When Na$_{6}$AsBi [P-6m2] is calculated with PET-MAD-S 1.6 (machine-learned potential), the heat of formation is -0.52 eV atom⁻¹.
We ran vdW-DF2 on NbZrHfTe$_{6}$ [P3m1] (remark: doubtful: it includes the strain energy of another functional's geometry) and found that its heat of formation is -0.46 eV atom⁻¹.